{"formula": "reaction Co(tmeda)(C2H5)Cl* → Co(tmeda)(C2H4)Cl* + H* on Al/Co-terminated CoAl(110)", "case": "tmeda: tetramethylethylenediamine", "xc": "r2SCAN+rVV10//rev-vdW-DF2", "remark": "the same calculation in rev-vdW-DF2 missed its lab check; the energy of spin polarization is rev-vdW-DF2's; the program warned about an electronic state; the slab's lower magnetic state isn't used", "barrier height from the adsorbed reactant to the transition state [eV]": 0.27}
{"formula": "reaction cyclo[CH2CH2CH2CH2CH2]* → cyclo[CH2CH2CH2CH2CH]* + H* on N-terminated ε-TaN(10-11)", "xc": "optB88-vdW//rev-vdW-DF2", "remark": "the same calculation in rev-vdW-DF2 missed its lab check", "barrier height from the adsorbed reactant to the transition state [eV]": 0.38, "TS energy vs. gas-phase reactant [eV]": -0.49}
{"formula": "gaseous BCl2(PH3)", "case": "name: dichloro(phosphine)boron", "xc": "r2SCAN-D4//ωB97X-D3(BJ)", "remark": "not checked against measurements", "ionisation energy (vertical) [eV]": 6.74, "AIE [eV]": 6.32, "vertical electron affinity (VEA) [eV]": 0.11, "electron affinity (adiabatic) [eV]": 0.90, "anion vertical detachment energy [eV]": 2.88}
{"formula": "perovskite-type KTaO3", "case": "(001)-oriented film under -3% biaxial strain, space group P4mm, pseudocubic axes with a ≤ b, single domain, 0 K, constant strain", "xc": "GGA-PBEsol", "remark": "the same calculation in r2SCAN+rVV10 missed its lab check; functionals give different space groups; the soft mode is very sensitive to the pseudopotentials", "mean zero-frequency dielectric permittivity ε(0)": 29.7, "total (electronic + ionic) out-of-plane dielectric constant": 15.9, "static dielectric constant ε0 in the a direction": 36.6, "static dielectric tensor component εbb": 36.6, "static dielectric constant along c": 15.9}
{"formula": "SiH(CH3)3 + HI → SiI(CH3)3 + H2 (gas-phase protonolysis)", "xc": "PBE0-D3(BJ)//ωB97X-D3(BJ)", "ΔH of reaction at 298 K [kJ/mol]": -89.6}
{"formula": "amorphous SiO2 bearing 4.1 OH groups per square nanometer", "case": "C atom (in C2H5; bonded to 3 H and C) of reacted AlEt3 (split into C4H10Al (on O) and C2H5 (on Si)), adsorption density 0.69 nm⁻²", "xc": "r2SCAN+rVV10", "remark": "one small patch, and a learned potential made the glass; the surface is metastable, as it has a lower form; other products may be lower", "minimum bond distance r_min(C–H) [angstrom]": 1.08, "maximum C–H bond length [angstrom]": 1.09, "d(C–C) [angstrom]": 1.52, "Δz above the uppermost heavy atom of the adsorbate-free surface [angstrom]": -1.2}
{"formula": "polar Pca2₁ phase of ZrO2 with 6.25 cat.% In and compensating vacancies on 1.56% of O sites", "case": "biaxially strained (0%) (111) film, one Zr30In2O63 special quasi-random supercell, monodomain state, direction 1 the long axis and direction 3 the polar axis, with P measured from fluorite", "xc": "r²SCAN", "remark": "not checked against measurements", "elastic modulus C11 [GPa]": 336, "elastic modulus C22 [GPa]": 376, "elastic modulus C33 [GPa]": 379, "elastic modulus C23 [GPa]": 128, "elastic modulus C13 [GPa]": 103, "elastic modulus C12 [GPa]": 133}
{"formula": "Pt(001)/P4mm-PbTiO3(001)/Pt(001) junction in short circuit", "case": "17 cation planes thick, ending in PbO, fcc Pt strained to fit the film, abrupt single-domain model, with La in place of all the outermost cations at its top interface", "xc": "TASK on r2SCAN+rVV10 geometries", "remark": "not checked against measurements; carriers spilled into the film in r2SCAN+rVV10, so barriers and fields reflect a pinned band edge, not the interface; a band edge is near the Fermi level in r2SCAN+rVV10, so carriers may spill into the film; such voltages were far off in lab checks, mostly with the wrong sign", "built-in potential Vbi (n-type Schottky barrier at the top electrode minus that at the bottom, at D = 0) [V]": -0.66}
{"formula": "amorphous InGaZnO_x (In/Ga/Zn molar ratio 1/3/6)", "case": "O atom (bonded to 1 In and 2 Ga; 3.78 Å from the defect) at interstitial H (charge +1; as a hydroxyl; nearest metals Zn at 2.4 Å, Zn at 2.5 Å, Zn at 2.5 Å, Zn at 2.6 Å and Ga at 2.8 Å)", "xc": "HSE06 on r2SCAN geometries", "remark": "such values missed their lab check; a learned potential made the glass", "nuclear quadrupole coupling constant C_Q of ¹⁷O [MHz]": 5.61}
{"formula": "InGaZnO4", "sg": "P2/m", "case": "interstitial F, with its cations ordered, net spin 3 μB at charge +2 and 2 μB at charge +1, in a metastable form at charge +1", "xc": "DD-r2SCAN + one-dimensional multiphonon theory with HSE06 coupling", "remark": "the same atoms are lower as another defect; from an extrapolated curve; other routes probably dominate; such values missed their lab check badly, and real capture can be far faster", "electron capture cross section by direct multiphonon emission at room temperature for the defect in charge state +2 [cm²]": 1.3e-22}
{"formula": "amorphous InGaZnO_x (In/Ga/Zn molar ratio 3/1/2)", "case": "O atom (bonded to 2 In, 1 Ga and 1 Zn; 3.13 Å from the defect) at an O vacancy (charge 0; the missing O was bonded to 1 In, 2 Ga and 1 Zn; nearest metals In at 1.7 Å, Ga at 2.0 Å, Zn at 2.1 Å, Ga at 2.2 Å and In at 3.7 Å)", "xc": "r²SCAN", "remark": "not checked against measurements; a learned potential made the glass; it may ionize in a larger cell; with the core hole its sign may differ", "initial-state O 1s core-level binding energy shift relative to the O average in the defect-free film [eV]": 0.17, "initial-state ΔBE(O 1s) vs. the same atom without the defect [eV]": 0.04}
{"formula": "gas-phase dissociative electron attachment e⁻ + MgCl(OEt) → MgCl + OEt⁻", "xc": "CCSD(T)//ωB97X-D3(BJ)", "remark": "not checked against measurements", "thermodynamic energy threshold E_thr at 0 K [eV]": 2.51}
{"formula": "[CrF2(H2O)4]⁺(aq)", "case": "octahedral, spin multiplicity 4", "xc": "ωB97M-V/SMD//B3LYP-D4 with no outer waters", "q_IAO(Cr) [e]": 1.62, "mean IAO charge of the coordinated fluorine atoms [e]": -0.68, "IAO charge per coordinated H2O (avg.) [e]": 0.19, "partial charge on the most positive H atom from intrinsic atomic orbital analysis [e]": 0.445, "spin population on Cr": 2.86}
{"formula": "gas-phase dissociative electron attachment e⁻ + MoCpH(CO)3 → MoCp(CO)3 + H⁻", "xc": "PBE0-D3(BJ)//ωB97X-D3(BJ)", "remark": "not checked against measurements", "thermodynamic energy threshold E_thr at 0 K [eV]": 2.19}
{"formula": "gaseous GeMe3(CH2tBu)⁺", "case": "doublet, cation of: trimethyl(neopentyl)germane", "xc": "ωB97X-D3(BJ)", "shortest distance from the central germanium atom to a ligand carbon atom [angstrom]": 1.927, "longest centre–ligand distance r_max(Ge–C) [angstrom]": 2.291, "smallest C–Ge–C bond angle [deg]": 96, "maximum C-Ge-C angle [deg]": 117}
{"formula": "freestanding AlN thin film with (100) surfaces and 8 cation layers derived from the Fm-3m rocksalt structure", "case": "bare surfaces", "xc": "r2SCAN+rVV10", "remark": "not checked against measurements", "layer-resolved ECoN averaged over both slab faces, cation layer 1 from the surface": 5.0, "layer-resolved ECoN averaged over both slab faces, cation layer 2 from the surface": 6.0, "layer-resolved ECoN averaged over both slab faces, cation layer 3 from the surface": 6.0, "layer-resolved ECoN averaged over both slab faces, cation layer 4 from the surface": 6.0}
{"formula": "theta-alumina", "case": "F_O-H_i pair, lowest-energy structure taken separately for each charge", "xc": "DD-r2SCAN", "remark": "the pair may not be bound; not checked against measurements", "(2+/0) defect level above the top of the valence band [eV]": 4.81, "d(ET − EV)/dp, +2/0 level [meV/GPa]": 4, "d[EC − ε(+2/0)]/dP [meV/GPa]": 41}
{"formula": "C solute at the Cu Σ5(210)[001] STGB (fcc)", "case": "interstitial impurity, 7.0 impurity atoms per nm²", "xc": "r²SCAN", "min. C-Cu interatomic distance, d_min [angstrom]": 2.03, "Bader charge of the C solute [e]": -1.00, "solute-induced expansion normal to the boundary (relative to the clean boundary) [angstrom]": 0.21}
{"formula": "one gold atom on free-standing graphene with a six-atom hole (one ring) whose 6 rim atoms each carry one fluorine atom", "xc": "r2SCAN+rVV10", "remark": "not checked against measurements", "barrier to cross the sheet from its landing position [eV]": 1.78}
{"formula": "Si3N4(0001) (β phase, NH2: 6.0 nm⁻², NH: 6.0 nm⁻²)", "case": "N atom (in C9H17N2Zr; bonded to 2 C and Zr; accepting an H bond from N; one of 2 alike) of the adsorbed product of the step N-H* + ZrCp(NMe2)3 → N-Zr(C5H5)(NMe2)2* + HNMe2, adsorption density 0.67 nm⁻²", "xc": "PBEsol ΔSCF on r2SCAN+rVV10 geometries", "remark": "not checked against measurements; the product may have lower forms", "shift in N 1s binding energy from that of N bonded to 2 C and Zr in tris(dimethylamido)cyclopentadienylzirconium vapour [eV]": -1.09}
{"formula": "gas-phase reaction Y(nacnac)3 → Y(nacnac)2 + nacnac", "case": "nacnac: N,N'-dimethyl-2,4-pentanediiminato", "xc": "a collision-limit estimate on PBE0-D3(BJ)", "remark": "not checked against measurements; the functionals disagree widely", "maximum possible log10 k∞ at 200 °C, k∞ in s⁻¹": -25.5, "maximum possible log10 k∞ at 300 °C, k∞ in s⁻¹": -17.3, "maximum possible log10 k∞ at 400 °C, k∞ in s⁻¹": -11.5}
{"formula": "gas-phase reaction FeCp2 + NH3 → FeCp(NH2) + CpH", "xc": "r2SCAN-D4//PBE0-D3(BJ)", "remark": "not checked against measurements; the products need a change of spin; the barrier from the reactants' complex may be much higher", "ΔH‡ (298 K), one step, relative to separated reactants [kJ/mol]": 209.7}
{"formula": "polar Pca2₁ phase of HfO2 with 3.12 cat.% Sr and compensating vacancies on 1.56% of O sites", "case": "-2% biaxially strained (111) film, disorder represented by a single Hf31SrO63 SQS, concerted polarization flip along the tetragonal pathway", "xc": "HSE06 on r2SCAN+rVV10 geometries", "remark": "the tetragonal structure is distorted", "calculated band-gap energy (at the transition state) [eV]": 5.62}
{"formula": "hydroxylated (-111) surface of monoclinic HfO2 with 2.3 terminal and 2.3 bridging OH groups per nm²", "case": "surface Hf atom (bonded to 6 O, and to N of the adsorbate; 1.7 Å below the adsorbate-free surface's top heavy atom) beside the adsorbed product of the step O-H* + O-Hf(NEtMe)3* → (O)2Hf(NEtMe)2* + HNEtMe (earlier: Hf(NEtMe)4 binds at O-H and loses NEtMe as HNEtMe), adsorption density 0.76 nm⁻²", "xc": "r2SCAN ΔSCF on r2SCAN+rVV10 geometries", "remark": "its lab check passed, but had no case like this; its calibration, in a metal, may not carry over; the product may have lower forms; less sure for a transition metal in a compound", "Hf 4f7/2 binding energy (referenced to the vacuum level of the adsorbate-free surface, calibrated to one measured line) [eV]": 21.34}
{"formula": "reaction RuF2Cl2(g) → RuFCl2(g) + F(g)", "xc": "r2SCAN-D4//ωB97X-D3(BJ)", "remark": "not checked against measurements; a ground state's spin is unsure", "BDE(0 K) [eV]": 3.40}
{"formula": "one palladium atom on an unsupported, defect-free monolayer of 1H-TaS2", "xc": "RPBE on rev-vdW-DF2 geometries", "remark": "not checked against measurements", "barrier to cross the sheet from its landing position [eV]": 3.43}
{"formula": "Si-H bond cleavage in Si(GeH3)(OH)2-H (SiGe cluster model) by aqueous OH⁻", "case": "3 additional explicit water molecules, 1 M etchant, associative mechanism", "xc": "ωB97M-V/SMD//B3LYP-D4", "remark": "this method missed its lab check", "ΔG‡ component at 25 °C from the electronic energy in vacuum [kJ/mol]": 42.4, "implicit solvation term in ΔG‡ (25 °C) [kJ/mol]": 6.6, "ΔZPVE term in ΔG‡ (25 °C) [kJ/mol]": -2.4, "thermal enthalpy contribution to the Gibbs free energy of activation at 25 °C [kJ/mol]": -1.9, "activation entropy term −TΔS‡ at 25 °C [kJ/mol]": 2.8}
{"formula": "wurtzite cadmium selenide", "case": "Sn_Se, growth conditions chosen to minimise the dopant's formation energy, chemical potentials of 0 eV (Sn) and -1.45 eV (Se) referenced to the elements", "xc": "r2SCAN+rVV10 with HSE06 band edges", "remark": "an unsure finite-size correction; not checked against measurements", "defect formation energy at the valence band maximum (q = +4) [eV]": -0.08, "defect formation energy at the valence band maximum (q = +3) [eV]": 0.34}
{"formula": "Sc-doped polar orthorhombic (Pca2_1) Hf0.5Zr0.5O2 with Sc on 6.25% of cation sites, compensating vacancies on 1.56% and uncompensated vacancies on 1.56% of the O sites", "case": "zero stress, single Hf15Zr15Sc2O62 SQS, homogeneous polarization switching via Pbcm, O ions crossing the cation planes", "xc": "r2SCAN+rVV10", "remark": "this method missed its lab check; real films switch at far lower fields", "Ec,int from the path's maximum slope, forward direction [MV/cm]": 16.0, "theoretical intrinsic coercivity from the steepest slope of the polarization-reversal path, backward [MV/cm]": 15.6}
{"formula": "a free-standing (111) film of 5 cation layers cut from polar orthorhombic (Pca21) ZrO2", "case": "polar axis c, with 1 H2O taken up on each face and 1 × (H⁺ taken off on the positive face and H⁺ added on the negative face) per 46 Å² cell", "xc": "r2SCAN+rVV10", "remark": "not checked against measurements", "interlayer separation Δz between cation planes 1 and 2 (plane 1 at the positive polar surface) [angstrom]": 2.976, "interlayer separation Δz between cation planes 2 and 3 (plane 1 at the positive polar surface) [angstrom]": 2.959, "interlayer separation Δz between cation planes 3 and 4 (plane 1 at the positive polar surface) [angstrom]": 2.967, "interlayer separation Δz between cation planes 4 and 5 (plane 1 at the positive polar surface) [angstrom]": 2.965}
{"formula": "bare TiN(100)", "case": "surface Ti atom (bonded to 5 N, and to N of the adsorbate; level with the adsorbate-free surface's top heavy atom; one of 3 alike) beside reacted Sn(NMe2)4 (split into C6H18N3Sn (on Ti) and C2H6N (on Ti)), coverage 0.86 per nm²", "xc": "RPBE ΔSCF on r2SCAN+rVV10 geometries", "remark": "its lab check passed, but had no case like this; other products may be lower", "ΔBE(Ti 2p3/2) vs. the substrate peak [eV]": 0.28}
{"formula": "gas-phase reaction TiCl3(OH) → TiCl2(OH) + Cl", "xc": "a collision-limit estimate on CCSD(T)//PBE0-D3(BJ)", "remark": "not checked against measurements", "maximum possible log10 k∞ at 200 °C, k∞ in s⁻¹": -24.7, "maximum possible log10 k∞ at 300 °C, k∞ in s⁻¹": -17.5, "maximum possible log10 k∞ at 400 °C, k∞ in s⁻¹": -12.4}